Calculated properties

Task: estimate the r2SCAN+rVV10 result for CaK2MgP2 (#72).
Answer: hole mass (along a) 0.73 m_e, hole mass (along c) 2.6 m_e and hole mass (along b) 7.5 m_e

Task: estimate the r2SCAN+rVV10 result for C17H11NdO11 (#2).
Answer: hole mass (at 9° from [01−1]) 4.5 m_e, hole mass (at 21° from b) 17 m_e and hole mass (at 4° from the normal to the bc plane) 39 m_e

Task: estimate the r2SCAN+rVV10 result for Br10K4ORu2 (#139).
Answer: hole mass (in the ab plane) 1.7 m_e

Task: estimate the r2SCAN+rVV10 result for Ac3Cs4PrS8 (#166).
Answer: hole mass (in the ab plane) 1.8 m_e and hole mass (along c) 2.4 m_e